DFT results

VPd2 (Immm), -2.4% uniaxial strain along [001]; r2SCAN; computed bandgap energy: 0.00 eV
Fe3Co4Ge (P4/mmm), at 4 GPa; PET-OMat-S (machine-learned potential); lowest Γ-point phonon frequency excluding acoustic modes (imaginary reported as negative): 126.4 1/cm
V2SiSb3 (P-4m2); PBEsol; lowest Γ-point phonon frequency excluding acoustic modes (imaginary reported as negative): 96.38 1/cm; ρab (phonon-limited, 300 K): 110.3 micro-ohm cm; phonon-induced electrical resistivity in the c direction at 300 K: 123.4 micro-ohm cm; λep: 0.439; mean free path of electrons at 300 K: 2.673 nm
SrGa2P2 (R-3m); PBEsol+D3(BJ) (remark: without LO-TO splitting); ω_max(Γ): 321 1/cm
CaInAlCl5F (P1); HSE06; E_f: -2.03 eV atom⁻¹
Ta2V2Si4Sb3P (I4mm); PBEsol; density of states N(E) averaged over approximately EF ± 0.4 eV: 0.308 states/eV per atom; Hill shear modulus: 106.3 GPa; Young's modulus (Voigt–Reuss–Hill average): 258.7 GPa; highest zone-center phonon frequency of the computed cell: 460.4 1/cm; mixing energy relative to TaVSi2Sb2 and TaVSi2P2 in the P4mm structure: 65.54 meV atom⁻¹; VRH Poisson's ratio: 0.217
TlPF6 (R-3m), -0.8% biaxial strain in the (0001) plane; WC; computed lowest direct band-gap energy E_dir: 6.208 eV
Pt10InGa (C2/m); PBEsol; aggregate compressional wave velocity VP: 4.191 km/s; transverse elastic wave velocity in the polycrystal: 1.851 km/s; Debye temperature from elastic constants: 250.8 K
Mg2SeTe (P4/mmm); PBEsol; Hill shear modulus: 37.26 GPa; Young's modulus (Voigt–Reuss–Hill average): 91.65 GPa; relative total energy (P3m1 phase taken as zero): 7.86 meV atom⁻¹; VRH Poisson's ratio: 0.230; aggregate compressional wave velocity VP: 4.815 km/s
Mg3ScS4 (Cmmm); N12; density of states N(E) averaged over approximately EF ± 0.2 eV: 0.335 states/eV per atom
Hf2Ge (I4/mcm); mBEEF; average volume per atom: 18.6 A^3/atom
Sc4RhIn (P4/mmm); MACE-MPA-0 (machine-learned potential) (remark: without LO-TO splitting); ω_max(Γ): 167 1/cm
Ca2MgNAs (P4/mmm); SevenNet-0 (machine-learned potential); bulk modulus B0: 72 GPa
B-V2O5, +4.5% (010) biaxial strain, out-of-plane dimension fixed; r2SCAN; elastic strain energy: 39.14 meV atom⁻¹; mean in-plane normal stress in the tension-positive convention: 12.01 GPa
Ag2CdSiSeTe3 (Cm), biaxially strained by -3.6% in the (100) plane; HISS; average volume per atom: 28.6 A^3/atom
CaBr3 (P-1), in the unit cell of SrBr3; HSE06; computed lowest direct band-gap energy E_dir: 2.750 eV
Co5IrNi3 (P31m); PBEsol (remark: without LO-TO splitting); ω_max(Γ): 285 1/cm
Ti4ZrC4 (I4/m); r2SCAN; E_f: -0.98 eV atom⁻¹
Ti4GaSn (C2/m); LDA; density of states N(E) averaged over approximately EF ± 0.2 eV: 0.759 states/eV per atom
K3LuBrCl5 (P1); PBEsol; Debye temperature from elastic constants: 156.6 K
Cd3Hg2Zn3S8 (P3m1), biaxially strained by -3% in the (0001) plane; HSE06 (remark: without LO-TO splitting); ω_max(Γ): 348 1/cm
TiMo2 (P4/nmm); PBEsol; lowest Γ-point phonon frequency excluding acoustic modes (imaginary reported as negative): 92.18 1/cm; ρab (phonon-limited, 300 K): 27.15 micro-ohm cm; phonon-induced electrical resistivity in the c direction at 300 K: 51.32 micro-ohm cm; λep: 0.977; mean free path of electrons at 300 K: 3.432 nm
CdGeO3 (R-3c); HSE06 (remark: doubtful: it includes the strain energy of another functional's geometry); E_f: -1.43 eV atom⁻¹
AuZnIn (F-43m); PBEsol; average volume per atom: 20.5 A^3/atom
WTi3N4 (Cmm2); HSE06; computed bandgap energy: 0.00 eV
Ba5SrZn2 (I4/mmm); r2SCAN; average volume per atom: 48.2 A^3/atom
La2Ga2TeSe3 (Pm); HSE06; average volume per atom: 25.8 A^3/atom
PtAu3 (P4/mmm); PBEsol; E_f: 0.03 eV atom⁻¹
PtNiSi (P3m1); HSE06; lowest Γ-point phonon frequency excluding acoustic modes (imaginary reported as negative): 100.6 1/cm
AgAlO2 (P3m1); r2SCAN; density ρ: 6.481 g/cm^3; mean nearest-neighbour distance: 1.975 Å; a-axis lattice constant: 2.865 Å; lattice parameter c: 6.015 Å; O-site bond distance averaged over the first neighbor shell: 2.125 Å
BaMn2Bi2 (I4/mmm), P = 2 GPa; optB88-vdW (remark: doubtful: the gap is so narrow that the bands may be crossed or inverted); computed bandgap energy: 0.07 eV
CoNiCuSn2 (P3m1), biaxially strained by +2% in the (11-20) plane; HSE06; lowest Γ-point phonon frequency excluding acoustic modes (imaginary reported as negative): 105.1 1/cm